| formula | space group | case | method | remark | result |
|---|---|---|---|---|---|
| TiSiO4 | F-43m | Tb on Ti's site | r2SCAN with HSE06 band edges | further charges may be stable | non-4f unpaired-electron count for net charge 0 1; non-4f unpaired-electron count for net charge -1 0.00 |
| NiC2O4 | P2_1/c | - | r2SCAN+U | - | calculated direct gap Eg^dir 3.96 eV |
| Ba2MgC6O6N6 | R-3 | S on N's site | r2SCAN with HSE06 band edges | further charges may be stable | number of singly occupied orbitals in the +1 charge state 0.00; number of singly occupied orbitals in the 0 charge state 1; number of singly occupied orbitals in the -1 charge state 0.00 |
| CoNdSi3 | I4mm | (101) surface plane, terminated by a half-occupied layer of Nd, with Si beneath | DFT-r2SCAN | - | work function 2.98 eV |
| La3ZnGaSe7 | P63 | La on Ga's site | r2SCAN+rVV10 with HSE06 band edges | - | zero-phonon line for hole capture in charge state -2 1.81 eV; reorganization energy for hole capture by the q = -2 defect 0.46 eV; average phonon energy ⟨ħω⟩ for hole trapping at a defect of charge -2 21 meV; lower-bound estimate of the Huang–Rhys parameter S for hole trapping in charge state -2 21.8; classical NMP hole-capture barrier (initial charge state -2) 0.97 eV; peak photon energy emitted if hole capture by the -2 charge state is radiative 1.34 eV |
| InZr2N MAX phase | - | dilute Ti solute | DFT-r2SCAN | it replaces Zr; with a chemical potential of -0.75 eV for the replaced atom | solution energy referenced to the solute's elemental chemical potential -0.47 eV |
| Mn23C6 | Fm-3m | neutral vacancy on the Mn sublattice (VMn), Wyckoff position 4a at (0, 0, 0), Mn-rich limit | DFT-r2SCAN | - | E_form 0.13 eV |
| Bi2Sr4O9 | P2_1/c | Sr-on-Bi antisite defect (SrBi), Wyckoff position 2b (0.5, 0, 0), chemical potentials fixed by the host's decomposition products | r2SCAN with HSE06 band edges | further charges may be stable | defect formation energy E^f for a mid-gap Fermi level 3.37 eV |
| Ca4Sb2S | I-42d | (101) surface, ending in half a plane of Sb over Ca, from the bulk band edges | r2SCAN+rVV10 | - | ionization potential (IP) 3.89 eV |
| InAgP2Se6 | P-31c | F-for-Se substitution (FSe) | r2SCAN+rVV10 with HSE06 band edges | - | (1-/1+) defect level above the top of the valence band 0.80 eV; (1-/1+) defect level below the bottom of the conduction band 0.65 eV |
| In4Te3 | Pnnm | (100) surface plane, In-terminated, with InTe3 beneath, from the bulk band edges | DFT-HSE06 | - | EA 4.72 eV |
| Sn2MoO6 | P42/mnm | (101) surface, ending in O over Sn, O, O and Mo, from the bulk band edges | DFT-HSE06 | - | EA 3.25 eV |